Calculated properties

crystal & symmetry & theory & remark & result \\
\hline
NpSiO4 & I41/amd & DFT-PBE & - & mass density 7.04 g/cm^3; energy above the lowest-energy combination of other phases 72 meV per atom; E$_{coh}$ 6.58 eV per atom \\
Mn$_2$FeGe & No. 63 & DFT-r2SCAN & - & average volume per atom 13 Å³ per atom \\
TiTaCo6 & Amm2 & DFT-r2SCAN & - & total magnetic moment per atom 0.0 Bohr magnetons per atom \\
K$_2$SeAt$_6$ & No. 128 & r2SCAN+rVV10 & - & total magnetic moment per atom 0.0 Bohr magnetons per atom \\
LiMn$_6$Ge$_4$Si$_2$ & No. 191 & DFT-PBE & - & maximum magnetic moment on an individual atom 2.05 μB; magnetisation μ$_{0M}$ 0.80 T; magnitude of the spin polarization at the Fermi level 33 %; energy advantage of parallel spin alignment over the best alternative arrangement 22 meV per magnetic atom \\
Tm3NiGe4 & R3 & DFT-PBE & - & average volume per atom 21 Å³ per atom \\
Lu$_2$SbS$_3$Br$_3$ & No. 11 & r2SCAN+D4 & - & total magnetic moment per atom 0.0 Bohr magnetons per atom \\
TlNdSe$_2$ & No. 166 & DFT-HSE06 & 4f levels left out & computed bandgap 1.7 eV \\